We ran HSE06 on the (100) facet of Zn2Si2As3P (C2, No. 5) (outermost layer half a plane of As, subsurface ZnSi, from the bulk band edges) and found that its electron affinity χ is 3.9 eV.
We ran r²SCAN with HSE06 band edges on N on Se's site in Zn3GaAlSe6 (R3) (site 9b at 0.0 0.34 0.13) (remark: further charges may be stable) and found that its no. of unpaired electrons for defect charge 0 is 1 and its no. of unpaired electrons for defect charge -1 is 0.00.
When the (100) facet of SrIrIn4 (Pmma, No. 51) (outermost layer In, subsurface In and SrIrIn and, on the other side, outermost layer In, subsurface SrIrIn) is calculated with r²SCAN, the average surface energy is 1.02 J/m2 and the half the trace of the mean surface stress tensor (tensile positive) is -0.1 N/m.
We ran r²SCAN on the (100) facet of ScZrN2 (P4/mmm, No. 123) (outermost layer half a plane of ZrN, subsurface ScN) and found that its mean in-plane tensile surface stress is 1.2 N/m.
When a lithium-on-magnesium substitution in MgCdSi2As4 (I-4, No. 82) (in the growth environment that most promotes this defect) is calculated with r²SCAN with HSE06 band edges, the formation energy for E_F in the middle of the band gap is 0.15 eV.
When N on S's site in sulvanite Cu3NbS4 (P-43m) (in the growth that favours it most) is calculated with r²SCAN with HSE06 band edges, the formation energy for E_F in the middle of the band gap is 2.62 eV.
When the (211) facet of filled skutterudite EuFe4P12 (outermost layer P, subsurface EuFe (out of EuFe2) and P and, on the other side, outermost layer Fe (out of EuFe2), subsurface P) is calculated with r²SCAN, the average surface energy is 1.72 J/m2 and the half the trace of the mean surface stress tensor (tensile positive) is -0.5 N/m.
We ran HSE06 on In on Cd's site in CsCdP3O9 (Pnma) and found that its (+/−) defect level above the top of the valence band is 4.97 eV and its (+/−) defect level below the bottom of the conduction band is 1.46 eV.